{"formula": "amorphous phase of In-Ga-Zn-O with 3:2:1 cation stoichiometry", "case": "O atom (bonded to 1 In, 1 Ga and 2 Zn; 3.08 Å from the defect) at interstitial H (charge +1; as a hydroxyl; nearest metals In at 2.3 Å, In at 2.5 Å, In at 2.6 Å, Zn at 2.7 Å and In at 2.8 Å)", "xc": "LAK on r2SCAN geometries", "remark": "such values missed their lab check; a learned potential made the glass", "quadrupole coupling C_Q of ¹⁷O [MHz]": 2.29}
{"formula": "4H-SiC(0001), with one OH on each top Si atom", "case": "ordered monolayer of the aminosilane C8H21NSi (O-H* + R-SiMe2(NMe2) → O-SiMe2R* + HNMe2, R = butyl)", "xc": "BEEF-vdW on rev-vdW-DF2 geometries", "remark": "not checked against measurements; on the hexagonally stacked one of this polytype's two terraces; a small difference, which magnifies errors; at one density or more, the reference surface relaxed to a lower form", "reaction energy per added molecule (on going from 2.44 to 3.05 per nm², negative if favourable) [eV]": -0.1}
{"formula": "an adlayer of RuCp on Al/Ru-terminated RuAl(110)", "case": "1.77 nm² cell", "xc": "r2SCAN+rVV10//rev-vdW-DF2", "remark": "not checked against measurements; the slab's lower magnetic state isn't used", "mean formation energy per adsorbate (0.6 per nm², against Ru(s), CH4(g) and H2(g)) [eV]": 5.46, "mean formation energy per adsorbate (1.1 per nm², against Ru(s), CH4(g) and H2(g)) [eV]": 5.45, "mean formation energy per adsorbate (1.7 per nm², against Ru(s), CH4(g) and H2(g)) [eV]": 5.48, "mean formation energy per adsorbate (2.3 per nm², against Ru(s), CH4(g) and H2(g)) [eV]": 5.52, "mean formation energy per adsorbate (2.8 per nm², against Ru(s), CH4(g) and H2(g)) [eV]": 5.62, "mean formation energy per adsorbate (3.4 per nm², against Ru(s), CH4(g) and H2(g)) [eV]": 5.68}
{"formula": "rock-salt MgO", "case": "palladium atom occupying a magnesium lattice site, charge -1, spin 1/2, about D4h symmetry, nucleus: Mg with 6 O at 1.99 to 2.12 Å, 4.23 Å from the atom with the most spin, mean of 4 alike", "xc": "PBEsol on HSE06 geometries", "remark": "the isotropic part lacks core polarization", "isotropic ²⁵Mg hyperfine coupling a [MHz]": -4.09, "axial ²⁵Mg hyperfine coupling b (A∥ = a + 2b) [MHz]": -0.35}
{"formula": "hydrolysis of the Si–O bond of Si(OH)F2-OH in aqueous solution", "case": "associative reaction in pure water with 3 more waters included explicitly", "xc": "PBE0-D3(BJ)/SMD//B3LYP-D4", "remark": "this method missed its lab check", "Gibbs energy of the reactant complex relative to the separated reactants (25 °C) [kJ/mol]": -0.1, "Gibbs energy of the first intermediate relative to the separated reactants (adduct, 25 °C) [kJ/mol]": 17.4, "Gibbs energy of the second transition state relative to the separated reactants (H transfer, 25 °C) [kJ/mol]": 24.0, "Gibbs energy of the second intermediate relative to the separated reactants (adduct, 25 °C) [kJ/mol]": 25.7, "Gibbs energy of the third transition state relative to the separated reactants (H transfer, 25 °C) [kJ/mol]": 23.8, "Gibbs energy of the third intermediate relative to the separated reactants (adduct, 25 °C) [kJ/mol]": 18.2}
{"formula": "cubic AlSb", "sg": "F-43m", "case": "copper on the aluminum sublattice at the Al-core 30° Shockley partial dislocation, Burgers vector 1/6⟨112⟩, line along ⟨110⟩, glide plane (111), core structure: glide set, with its core atoms paired along the line, one defect per 17.5 Å of line", "xc": "dielectric-dependent r2SCAN hybrid on r2SCAN geometries", "remark": "the same calculation in r2SCAN missed its lab check in Si", "binding energy to the dislocation (positive if they attract, Fermi level at mid-gap, charge 0 at the core and -2 in the bulk) [eV]": 0.31}
{"formula": "Ge adatom on single-layer 1T-PtS2", "xc": "transition-state theory on rev-vdW-DF2 with r2SCAN+rVV10's prefactor", "remark": "the same calculation in r2SCAN+rVV10 missed its lab check on barriers; only a scale, as the barrier is under 3 kT", "rate per path of hopping in the easiest direction (250 °C) [s⁻¹]": 1.6e+11, "rate per path of hopping in the easiest direction (400 °C) [s⁻¹]": 2.9e+11}
{"formula": "Mg-substituted ZnS in the layered hexagonal phase, kept flat, with Mg at 25% cation-site occupancy", "case": "zero pressure, one Zn36Mg12S48 SQS", "xc": "r2SCAN+rVV10", "mean Bader charge of Zn [e]": 1.01, "mean Bader charge of Mg [e]": 1.69, "mean Bader charge of S [e]": -1.18}
{"formula": "HBr adsorbed on GaN(0001), with H on three in four of the top Ga atoms", "case": "coverage 0.95 per nm², reacted: split into Br (on Ga) and H2 (with H from the surface, unbound), 1 Br-H bond opened", "xc": "rev-vdW-DF2//r2SCAN+rVV10", "remark": "not checked against measurements; the slab has an unscreened polarization field; other products may be lower", "reactive adsorption energy from the gas (negative if exothermic) [eV]": -1.40}
{"formula": "gas-phase reaction HfCpCl3 + B(OH)(OSiH3)2 → Hf(OB(OSiH3)2)Cl3 + CpH", "case": "second reactant: a molecular model of boron's hydroxyl; surface modeled: silica", "xc": "PW6B95-D3(BJ)//ωB97X-D3(BJ)", "remark": "not checked against measurements; another of the model's groups binds in the highest saddle, which may lie too low; part of the path wasn't followed, so the barrier may be higher", "activation enthalpy at 298 K (from separated reactants, singlet path) [kJ/mol]": 65.5}
{"formula": "AlN", "sg": "P63mc", "case": "ordered alloy with C substituting for 1 of 8 N atoms, wurtzite-derived Al8N7C supercell, neutral, Cm, under [0001] uniaxial tension, remaining stresses fully relaxed", "xc": "DFT-r2SCAN", "remark": "the structure may change to another form before the highest stress; the cell distorts with no load, and only one orientation of that was followed", "volume change (at 5.9% tensile strain) [%]": 3.1, "volume change (at 8.4% tensile strain) [%]": 4.9, "volume change (at 10.9% tensile strain) [%]": 6.9, "volume change (at 13.4% tensile strain) [%]": 9.1, "volume change (at 15.9% tensile strain) [%]": 11.4}
{"formula": "amorphous In-Ga-Zn oxide (In:Ga:Zn = 4:2:3)", "case": "O atom (bonded to 2 In, 1 Ga and 1 Zn; 2.94 Å from the defect) at an O vacancy holding one H (charge -1; as H on metal; the missing O was bonded to 1 In, 1 Ga and 1 Zn; nearest metals Ga at 1.8 Å, Zn at 2.5 Å, In at 2.6 Å, Zn at 3.0 Å and In at 3.5 Å)", "xc": "LAK on r2SCAN geometries", "remark": "such values missed their lab check; a learned potential made the glass; it may ionize in a larger cell; metals trap two of the electrons, and in HSE06 such forms are almost never as stable as charge +1; the sign means little, as η is near 1", "quadrupole coupling C_Q of ¹⁷O [MHz]": -1.95}
{"formula": "wurtzite ZnO co-doped with Na (16.7% of cation sites) and In (16.7% of cation sites)", "case": "zero stress, single Zn32Na8In8O48 SQS, homogeneous polarization switching via the nonpolar h-BN-like phase", "xc": "DFT-r2SCAN", "remark": "the same calculation in r2SCAN+rVV10 missed its lab check; real films switch at far lower fields", "intrinsic coercive field from the path's steepest slope (forward) [MV/cm]": 6.9, "intrinsic coercive field from the path's steepest slope (backward) [MV/cm]": 6.7}
{"formula": "Ta(CH3)3(NH3)Cl2(ads) → Ta(CH3)3Cl2(ads) + NH3(ads) on ε-TaN(10-11) (N termination)", "xc": "rev-vdW-DF2", "remark": "this method missed its lab check", "activation barrier from the adsorbed reactant [eV]": 0.58}
{"formula": "cleavage of the Nb–O bond by aqueous HF2⁻ in the NbO(OH)2-ONbO(OH)2 cluster model of Nb2O5", "case": "with 3 extra explicit water molecules and 1 M etchant, route where the new group first attaches to the metal", "xc": "LC-ωPBE-D3(BJ)/SMD//B3LYP-D4", "remark": "this method missed its lab check; no saddle was found, so a constrained structure stands in for it; includes the metal's uptake of water; the metal may hold too few waters; forms with a further bridge, which can be much lower, were left out", "Gibbs energy of the third transition state relative to the separated reactants (Nb-O breaks, 25 °C) [kJ/mol]": -48.1}
{"formula": "single W adatom on the Ru(0001) surface whose outermost layer is one-quarter Au", "xc": "r2SCAN+rVV10", "remark": "the slab's magnetism may be an artefact; the added element's arrangement is assumed", "distance to the nearest Ru atom (at the easiest hop's saddle) [Å]": 2.15, "height above the clean surface's outermost atom (at the easiest hop's saddle) [Å]": 1.49, "Bader charge (at the easiest hop's saddle) [e]": 0.60, "magnitude of its Hirshfeld spin moment (at the easiest hop's saddle) [μB]": 0.00}
{"formula": "β-Si3N4", "sg": "P63/m", "case": "carbon–aluminum defect pair (C_Si–Al_Si), μ_tot(q = 0) = 1 μB, μ_tot(q = -1) = 0 μB, q = -1 in a metastable atomic configuration", "xc": "HISS", "remark": "such values missed their lab check", "vertical emission energy if radiative (electron capture at charge 0) [eV]": 3.36, "vertical photoionization energy (electron release from charge -1) [eV]": 5.39, "vertical emission energy if radiative (hole capture at charge -1) [eV]": 1.23, "vertical photoionization energy (hole release from charge 0) [eV]": 3.27}
{"formula": "InGaZnO4 (R3m) with Ti on 25% of the Zn sites (3.1×10²¹ cm⁻³)", "case": "crystal with Ga and Zn in separate layers, periodic array of neutral dopants, at the undoped r2SCAN lattice, site symmetry m, no spin-orbit coupling", "xc": "LAK on r2SCAN geometries", "remark": "not checked against measurements; another form is close in energy, and other methods may prefer it; the valence band edge is ill-defined", "mean energy of the lowest majority-spin Ti d level in the conduction band (above the valence band edge) [eV]": 3.19, "bottom of the lowest majority-spin Ti d level in the conduction band (above the valence band edge) [eV]": 3.05, "top of the lowest majority-spin Ti d level in the conduction band (above the valence band edge) [eV]": 3.28, "filling of the lowest majority-spin Ti d level in the conduction band [%]": 100, "share on Ti of the lowest majority-spin Ti d level in the conduction band [%]": 84}
{"formula": "amorphous phase of In-Ga-Zn-O with 5:1:3 cation stoichiometry", "case": "Zn atom (neighbours O at 2.08, 2.09, 2.13, 2.27 and 2.33 Å; H at 1.73 Å; nearest metal In at 2.88 Å; 1.73 Å from the defect) at two interstitial H from a split H2 (charge 0; as one H on metal and a hydroxyl; the metals nearest to either H are Zn at 1.7 Å, Zn at 2.0 Å, In at 2.5 Å, In at 2.6 Å and In at 2.6 Å)", "xc": "HSE06 ΔSCF on r2SCAN geometries", "remark": "not checked against measurements; a learned potential made the glass", "core-level Zn 2p binding-energy shift (relative to its element's mean in the defect-free film) [eV]": -0.15}
{"formula": "amorphous gallium zinc oxide with an atomic Ga:Zn ratio of 2:1", "case": "O atom (bonded to 3 Ga at 1.84 to 1.89 Å) (the higher in coupling of 2 such), non-defective cell, melt-quench realization 3", "xc": "LAK on r2SCAN geometries", "remark": "such values missed their lab check; a learned potential made the glass", "quadrupole coupling C_Q of ¹⁷O [MHz]": 5.42}
{"formula": "aqueous [Hg(NH2OH)2(H2O)2]²⁺", "case": "square planar, singlet, ligand bound by 2 amine N, protonated at O on N ×2; ligand, in any protonation state: hydroxylamine", "xc": "B3LYP-D4/C-PCM with 12 explicit outer waters", "mean bond length from Hg to the ligand's amine N [Å]": 2.126, "mean bond length from Hg to water [Å]": 2.776, "number of hydrogen bonds donated to the outer waters": 10, "number of hydrogen bonds accepted from the outer waters": 5}
{"formula": "a single Cu adatom on Al(111) with Mn in a quarter of its top layer", "xc": "r2SCAN+rVV10", "remark": "this method missed its lab check on metal adatoms; the adatom is metastable, as it's lower once it enters or rearranges the surface; the adatom is partly embedded, or the surface buckles under it; the added element's arrangement is assumed", "adsorption energy from the free atom (negative if bound) [eV]": -2.882}
{"formula": "amorphous Ga-Zn oxide (Ga:Zn = 5:1)", "case": "Ga atom (with a share of the trapped electrons; neighbours O at 1.86, 1.94 and 1.94 Å; nearest metal Ga at 2.54 Å; 4.01 Å from the defect) at interstitial H (charge -1; as a hydroxyl; nearest metals Ga at 2.3 Å, Ga at 2.3 Å, Zn at 3.0 Å, Ga at 3.0 Å and Ga at 3.1 Å)", "xc": "DFT-r2SCAN", "remark": "such values missed their lab check; a learned potential made the glass; the structure isn't a minimum in HSE06; metals trap two of the electrons", "quadrupole coupling C_Q of ⁷¹Ga [MHz]": -24.5, "field-gradient asymmetry η": 0.54}
{"formula": "cubic Y2O3", "sg": "Ia-3", "case": "chlorine atom occupying an oxygen lattice site, charge 0, spin 1/2, about C1 symmetry, nucleus: Y with 6 O at 2.23 to 2.37 Å, 3.54 Å from the atom with the most spin", "xc": "r2SCAN on HSE06 geometries", "net spin on the atom (in its Voronoi cell) [electrons]": 0.137}
{"formula": "fcc Cu with interstitial H at its Σ5 (310)[001] symmetric tilt grain boundary", "case": "one H atom per 0.20 nm² of GB area, tension normal to the GB at 0 K, lateral lattice parameters fixed, 40-site bicrystal, minimum width 3.6 Å, GB spacing 12 Å", "xc": "DFT-r2SCAN", "mean lateral stress (at the highest normal stress, tension positive) [GPa]": 10.6, "shear stress on the boundary plane (at the highest normal stress) [GPa]": 0.0}
{"formula": "diamond (Fd-3m) with Si on 1.56% of the C sites (2.8×10²¹ cm⁻³)", "case": "periodic array of neutral dopants, at the undoped r2SCAN lattice, no spin-orbit coupling", "xc": "LAK on r2SCAN geometries", "remark": "the same calculation in HSE06 missed its lab check; other states lie between the host-like edges", "calculated change in the band gap on doping (between the host-like band edges) [eV]": -0.181}
{"formula": "HfO2:V,N (P21/c monoclinic) with 12.5% cation-site V and 6.25% anion-site N", "case": "zero pressure, one Hf28V4O60N4 SQS", "xc": "DFT-HSE06", "remark": "not checked against measurements", "shortest edge of the pseudocubic cell [Å]": 5.109, "middle edge of the pseudocubic cell [Å]": 5.124, "longest edge of the pseudocubic cell [Å]": 5.315}
{"formula": "Ti substituting for Mo at the (211) twin boundary in C11b MoSi2", "case": "solute on the Mo site 1.6 Å away from the interface plane, boundary area of 0.85 nm² per solute atom", "xc": "DFT-r2SCAN", "remark": "not checked against measurements", "segregation energy from a substitutional site in bulk MoSi2 (negative if bound) [eV]": -0.31}
{"formula": "dissociative electron ionisation of an isolated Fe(CO)4(N2) molecule into Fe(CO)3(N2)⁺, neutral CO and 2 outgoing electrons", "xc": "r2SCAN-D4//ωB97X-D3(BJ)", "remark": "the double hybrid and the other functionals disagree; a ground state's spin is unsure", "thermochemical threshold energy at 0 K [eV]": 9.40}
{"formula": "gas-phase protonolysis TS for RuO(OH)F3 + H2O → RuO(OH)2F2 + HF", "case": "singlet-state reaction", "xc": "ωB97X-D3(BJ)", "H-F distance (forming bond) [Å]": 1.17, "H-F Mayer bond order (forming bond)": 0.45}
{"formula": "polar Pca2₁ phase of ZrO2 with 6.25 cat.% Sr and compensating vacancies on 3.12% of O sites", "case": "(111) film, equibiaxial strain -2%, one SQS realization, cell contents Zr30Sr2O62", "xc": "DFT (LDA)", "remark": "not checked against measurements", "lattice constant b [Å]": 5.026, "lattice constant c [Å]": 5.074}
{"formula": "tetrakis(dimethylamido)hafnium(IV) on the clean NiO(100) surface", "case": "molecular adsorbate, areal density 0.73 nm⁻²", "xc": "r2SCAN+rVV10", "remark": "no Hubbard U", "net Bader charge on the adsorbate [e]": 0.21, "vacuum level shift on adsorption [eV]": -0.62, "magnitude of the adsorbate's Hirshfeld spin moment [μB]": 0.02}